Calculated properties

compound & symmetry & case & theory & remark & isotropic ¹⁷O hyperfine coupling a [MHz] & axial ¹⁷O hyperfine coupling b (A∥ = a + 2b) [MHz] \\
\hline
alpha-Al$_2$O$_3$ & - & Hf$_{\mathrm{Al}}$-Y$_{\mathrm{Al}}$ pair, charge 0, spin 1/2, about C3 symmetry, nucleus: O with 3 Al at 1.81 to 1.96 Å and 1 Y at 2.09 Å, 4.05 Å from the atom with the most spin, mean of 3 alike & r2SCAN on HSE06 geometries & in a test radical the isotropic part was over 25% off the all-electron value & -1.92 & -0.84 \\
polar orthorhombic HfO$_2$ & Pca2$_1$ & Mg$_{\mathrm{Hf}}$-Ti$_{\mathrm{Hf}}$ pair, charge -1, spin 1/2, about C1 symmetry, nucleus: O with 1 Mg at 2.08 Å and 2 Hf at 2.24 to 2.25 Å, with the most spin & r2SCAN on HSE06 geometries & this charge is never the stable one; the electron may be partly the host's own; in a test radical the isotropic part was over 25% off the all-electron value & -93.2 & -115 \\